Simulation summary

At the BEEF-vdW level, the point defect Mg_Ag (4-fold site) in Ag3Al4Ba2Ga [P-4m2, no. 115] (16.7% Mg) shows a D(E) averaged from about 0.4 eV below to about 0.4 eV above E_F of 0.581 states/eV per atom.